Simulation summary

Si₃N₄ (amorphous, 4.3 NH₂ + 4.3 NH per nm²), surface N atom (bonded to 2 H and Si, and to Hf of the adsorbate; 0.1 Å above the adsorbate-free surface's top heavy atom) beside intact adsorbed HfBr4, coverage 0.86 per nm² | r²SCAN ΔSCF on r²SCAN+rVV10 geometries (remark: its lab check passed, but had no case like this; one small patch, and a learned potential made the glass; the surface is metastable, as it has a lower form; at best metastable, as a reacted form is lower) | nitrogen 1s ionisation energy referred to the adsorbate-free surface's vacuum level after calibration against a single measured line 403.37 eV | ΔE_B(N 1s) relative to the substrate line 2.35 eV | initial-state contribution to the N 1s core-level shift relative to the substrate peak 1.76 eV | final-state contribution to the N 1s core-level shift relative to the substrate peak 0.59 eV